Calculated properties

gaseous CH, name: methylidyne / PBE0-D3(BJ)//ωB97X-D3(BJ) (remark: not checked against measurements) / vertical ionization potential 10.99 eV / vertical electron affinity (VEA) 1.38 eV / anion VDE 1.38 eV
a-Ta2O5 with an OH site density of 4.7 sites/nm², reaction O-H* + Hf(MeCp)2Me(OMe) → O-Hf(MeCp)2Me* + MeOH (Hf(MeCp)2Me(OMe) = methoxo(methyl)bis(methylcyclopentadienyl)hafnium), 1.27 nm² cell, gas at 10 Pa / transition-state theory on r2SCAN+rVV10 (remark: this method missed its lab check on sticking probabilities; one patch of a glass that a learned potential made; the adsorbed molecule has a nearly broken bond; the slab has a lower form; with estimated vibrations) / log10 of the net rate per site in s⁻¹ at 150 °C, for this reaction in the absence of competing ones 4.1 / log10 of the net rate per site in s⁻¹ at 250 °C, for this reaction in the absence of competing ones 4.1 / log10 of the net rate per site in s⁻¹ at 350 °C, for this reaction in the absence of competing ones 3.9 / log10 of the net rate per site in s⁻¹ at 450 °C, for this reaction in the absence of competing ones 3.3
orthorhombic PdSn, r2SCAN structure, axes b < a < c / LAK / ballistic conductance per unit area across the (111) plane 0.472 ×10¹⁵ S/m²
monoclinic gallium(III) oxide, vacancy–hydrogen defect pair (V_{Ga}–H_{i}), charge -2, at a 4-fold site of Ga, 4-fold site of Ga and a 4-fold site of Ga, C1 symmetry, atom: the defect's H, with 1 O as neighbours / r²SCAN / H...O separation to the closest acceptor toward which the O-H bond is directed 2.09 Å / O···O separation in the O–H···O contact with the nearest acceptor that the bond faces 2.92 Å / ∠O–H···O (nearest acceptor faced by O–H) 143 deg
an isolated pair of neutral Na and Sb atoms, lowest electronic state found, relative to the separate atoms / scalar-relativistic PBE0 (remark: not checked against measurements) / interaction energy at a separation of 0.5 Å 1080.5 eV / interaction energy at a separation of 0.6 Å 620.8 eV / interaction energy at a separation of 0.7 Å 383.9 eV / interaction energy at a separation of 0.8 Å 246.8 eV / interaction energy at a separation of 0.9 Å 155.5 eV / interaction energy at a separation of 1 Å 97.94 eV
saddle point for the gas-phase GeH4 + CH3OH → GeH3OCH3 + H2 protonolysis reaction, singlet path / ωB97X-D3(BJ) / H–H distance of the bond being formed 1.11 Å / Mayer bond order of the forming H-H bond 0.44
5-layer stack of BN in Ab Ba Cb Ba Ab stacking, sites lettered from the bottom, anions in capitals / HSE06 on r2SCAN+rVV10 geometries (remark: not checked against measurements) / calculated bandgap 5.54 eV
solid phase of HgI2, molecular crystal, space group Cmc21, 2 formula units per primitive cell / PBE0-D4//rev-vdW-DF2 (remark: the same calculation in rev-vdW-DF2 missed its lab check on differences between like compounds) / static sublimation energy without vibrational contributions 96.6 kJ/mol / heat of sublimation at 298 K 93.0 kJ/mol / D4 London dispersion contribution to the sublimation energy (no vibrations) 83.4 kJ/mol
polar o-phase (Pca21) HfO2 (111) film with 5 layers of metal ions and vacuum on both sides, polar axis c, with 1 × (NH2⁻ added on the positive face and H⁺ added on the negative face) per 45 Å² cell / r2SCAN+rVV10 (remark: the same calculation in HSE06 missed its lab check; sensitive to the arrangement of H; the k-mesh can miss a band edge) / ionization energy (IE) from the bulk VBM at the face with positive polarization charge 6.67 eV / depth of the bulk valence band maximum below the vacuum level of the negative polar face 6.52 eV
reduced-density amorphous InGaZnO4 (ρ = 5.24 g cm⁻³), O atom (bonded to 2 In and 1 Zn; 2.01 Å from the defect) at an O vacancy holding one H (charge +1; as H on metal; the missing O was bonded to 2 In, 1 Ga and 1 Zn; nearest metals Ga at 1.8 Å, Zn at 2.0 Å, In at 2.5 Å, In at 3.1 Å and In at 3.7 Å) / r²SCAN (remark: such values missed their lab check; a learned potential made the glass) / electric quadrupole coupling constant C_Q of the O-17 nucleus 5.21 MHz / electric-field-gradient (EFG) asymmetry η 0.35
polar orthorhombic (Pca21) Hf0.5Zr0.5O2 with La on 6.25% of the cation sites and compensating vacancies on 1.56% of the O sites, (001) film at +1% biaxial strain, one quasi-random Hf15Zr15La2O63 cell, uniform polarization reversal through the tetragonal structure / GGA-PBEsol (remark: not checked against measurements; the tetragonal structure is no minimum here, so the path may pass by others) / polarization switching barrier 57.5 meV per formula unit / total energy change on polarization reversal with the dopant configuration frozen 35.5 meV per formula unit / ferroelectric polarization Ps along c, half of the total reversal 2P_s 44.2 μC/cm²
MoSe2 (2H polytype, P63/mmc) containing 5.0×10²⁰ Nb atoms per cm³ on 3.12% of its Mo lattice sites, bulk layered crystal, periodic array of neutral dopants, at the undoped r2SCAN+rVV10 lattice / r2SCAN on r2SCAN+rVV10 geometries (remark: the same calculation in HSE06 missed its lab check) / spin-orbit correction to the optical mass of the rigid-band host at equal hole concentration 0.0 %
atomic Cl adsorbed on graphite(0001), coverage 0.77 per nm² / rev-vdW-DF2//r2SCAN+rVV10 (remark: not checked against measurements) / adsorption energy E_ads (negative = exothermic) -1.03 eV / energy of adsorption from half an isolated Cl2 molecule 0.38 eV
intermediate of the gas-phase ligand exchange Mo(CH2CHCH2)Cp(CO)2 + AlH3 → MoHCp(CO)2 + AlH2(CH2CHCH2), singlet, with both the old and the new bonds / r2SCAN-D4//ωB97X-D3(BJ) (remark: not checked against measurements) / ΔH_298 with respect to the isolated reactants -54.7 kJ/mol
ZrCl2Br + Cl⁺ + 2e⁻ channel in the electron ionization of gas-phase ZrCl3Br / B2GP-PLYP-D3(BJ)//ωB97X-D3(BJ) (remark: not checked against measurements) / thermochemical threshold Eth(0 K) 17.82 eV
(111)-oriented germanium in which every top surface atom carries one H atom, etch step (*Ge)3GeH + HF(g) + H2O(g) → (*Ge)3GeF + H2(g) + H2O(g) (HF replacing H, with H2O as the proton's relay), 1.25 nm² cell / RPBE//r2SCAN+rVV10 (remark: not checked against measurements) / co-adsorption energy of the two reactant molecules (negative if bound) -0.17 eV / relative energy of the separated products (separated reactants = 0) -0.33 eV / reaction energy before product desorption (relative to isolated reactants) -0.40 eV / ΔE for desorbing both volatile reaction products 0.07 eV
α-quartz silica, aluminum substitutional on silicon (Al_{Si}), charge 0, spin 1/2, about C1 symmetry, nucleus: Si with 4 O at 1.60 to 1.62 Å, 3.99 Å from the atom with the most spin / PBEsol on HSE06 geometries (remark: HSE06, which gave the structure, may spread the hole too far) / Voronoi spin population of the atom -0.001 electrons
Hf0.5Zr0.5O2:Ce (Pca2₁, Ce on 12.5% of cation sites), (111) film at 0% biaxial strain, one quasi-random Hf14Zr14Ce4O64 cell / r2SCAN+rVV10 (remark: not checked against measurements) / a-axis lattice constant 5.283 Å / unit-cell dimension along the b axis 5.099 Å / lattice parameter c 5.129 Å
reaction SiH3-OH + F⁻ (Si–O cleavage, aq), 3 further explicit waters, etchant at 1 mol/L, associative path / r2SCAN-D4/SMD//B3LYP-D4 (remark: this method missed its lab check; the change with temperature is unreliable; rough, as its top isn't a saddle) / common logarithm of the transition-state theory (TST) rate per bond per second in 1 molar etchant at 80 °C 0.2
a-Al2O3 between tungsten (110) contacts, Al atom (bonded to 3 O at 1.76 to 2.05 Å and 2 W at 2.62 to 3.13 Å; 2.3 Å into the amorphous Al2O3 from the electrode's outer plane) in a stack / PBEsol ΔSCF on r2SCAN geometries (remark: atoms' shifts narrowly missed their lab check; one small model of the interface; the stack has a lower, rebuilt form; the oxide's binding energies are probably too high) / XPS binding energy of Al 2p with respect to the Fermi level, calibrated to a single experimental line 73.99 eV
otherwise H-covered Si(001)-2×1, reaction SiH2* → Si* + H2(g) (elimination from an adsorbed fragment; the group's H leaves with one of its own H atoms) bridging neighbouring atoms of two dimers in one row (Si and Si), 2.36 nm² cell / RPBE//r2SCAN+rVV10 (remark: not checked against measurements) / energy of reaction to the separated products 1.07 eV / pre-desorption reaction energy (to adsorbed products) 1.07 eV / E_des of the gaseous product 0.00 eV
a Ti vacancy in a stack of orthorhombic Hf0.5Zr0.5O2 between TiN(111) electrodes with 5.6 more O per nm², in the electrode's outer plane at interface 1, at a site bonded to 3 N + 3 O, 6.3×10¹³ per cm² / HSE06 (remark: one site in one model; run without spin; a hybrid's energy for a metal is a doubtful reference; not checked against measurements) / formation energy at the electrode's Fermi level (against hcp Ti) 1.04 eV
intermediate of the gas-phase reaction Al(CH3CH(CH3)O)(CH3)2 + Si(NH2)4 → Al(CH3)2(NH2) + Si(NH2)3(OCH(CH3)2), singlet, with both the old and the new bonds; second reactant: a molecular model of an amino group; surface modeled: silicon nitride / ωB97X-D3(BJ) / Al-O internuclear distance for the bond broken in going from reactants to products 1.86 Å / Al-O MBO (bond broken on reaction) 0.58 / Si-N internuclear distance for the bond broken in going from reactants to products 2.03 Å / Si-N MBO (bond broken on reaction) 0.70 / r(Al–N) for the bond made in the reaction 1.91 Å / Al–N Mayer BO (bond made in the reaction) 0.72
Langmuir–Hinshelwood step Al(CH3)3Cl* + MoOCl2* → Al(CH3)2Cl* + MoO(CH3)Cl2* on Mo(110) / rev-vdW-DF2 (remark: this method puts whole depositions too far uphill; a pose with a barely broken bond is lower; a bond is so stretched that an adsorbate may be little more than its pieces) / energy of reaction with all species adsorbed separately -0.90 eV
OH-terminated bixbyite In2O3(111) with a bridging OH density of 3.4 nm⁻², surface In atom (bonded to 5 O, and to O of the adsorbate; 1.7 Å below the adsorbate-free surface's top heavy atom; one of 3 alike) beside the adsorbed product of the step OH* + MeSO3H → O3SMe* + H2O, coverage 0.56 per nm² / PBEsol ΔSCF on r2SCAN+rVV10 geometries (remark: its lab check passed, but had no case like this; the product may have lower forms) / EB(In 3d5/2) − EB(substrate In 3d5/2) 0.36 eV
adsorbate-free Rh(111), surface Rh atom (bonded to 9 Rh, and to Xe of the adsorbate; level with the adsorbate-free surface's top heavy atom) beside reacted XeF2 (split into Xe (on Rh) and 2 × F (on Rh)), coverage 1.01 per nm² / RPBE ΔSCF on r2SCAN+rVV10 geometries (remark: its lab check passed, but had no case like this; other products may be lower) / Fermi-referenced Rh 3d5/2 XPS binding energy calibrated to a single measured peak 306.76 eV / EB(Rh 3d5/2) − EB(substrate Rh 3d5/2) -0.46 eV
TiSi2 (titanium disilicide) (space group Fddd, no. 70), cleavage along the (100) plane, C54 structure, axes b < a < c / r²SCAN (remark: this method missed its lab check; r2SCAN probably overstates the clean faces' magnetism; leaves out plastic flow and lattice trapping) / lowest mode-I Griffith critical stress intensity KG among all crack-front directions 1.02 MPa m^0.5 / maximum Griffith mode-I fracture toughness over crack-front directions 1.09 MPa m^0.5
clean TiN(100), reaction MoCl5 → MoCl4* + Cl* at a full inhibitor layer of methanethiol (bound by MeSH → CH3S* + ½ H2; 6.2 per nm²), less one molecule per cell,, 1.78 nm² cell, gas at 10 Pa / transition-state theory on optB88-vdW//r2SCAN+rVV10 (remark: not checked against measurements; from a constrained structure, not a true saddle; other bonds change too; the rate leaves out the wait in a deeper state, so may be far too fast; the top may be a constrained point on the way into the layer; with estimated vibrations) / common logarithm of the rate coefficient for the reverse process (per second) at 400 °C 7.3
non-crystalline Si3N4, reaction Si-N + NH3 → Si-NH2 + H-N of one molecule with one Si-N bond, at one 1.8 Å bond picked for a low transition state, with the attacked Si bonded to 4 N, and the leaving N to 3 Si at angles of 114° and 115° to the bond / PBE0-D3(BJ) on r2SCAN+rVV10 geometries (remark: barely checked against measurements; a learned potential made the glass; other bonds change too; probably about 0.2 eV too low, to judge by coupled cluster on molecules; includes the molecule's move from another atom, where it may react more easily; the attacked bond doesn't fully break) / barrier to reaction from the molecule's energetically most favourable state beside the bond 1.70 eV
e + ZrCl2(NH2) → NH2 + ZrCl2+ + 2e (dissociative ionization, gas phase) / ωB97M-V//ωB97X-D3(BJ) (remark: not checked against measurements) / thermochemical threshold Eth(0 K) 11.76 eV
dissociative electron attachment to gas-phase H2NCH2CH2NH2 forming NH2⁻ and NH2CH2CH2, parent molecule: ethylenediamine / PBE0-D3(BJ)//ωB97X-D3(BJ) (remark: not checked against measurements) / thermochemical threshold Eth(0 K) 3.01 eV
the gas-phase dissociation InH2(OH2) → InH2 + H2O / B2GP-PLYP-D3(BJ)//ωB97X-D3(BJ) (remark: not checked against measurements) / dissociation energy at 0 K 0.34 eV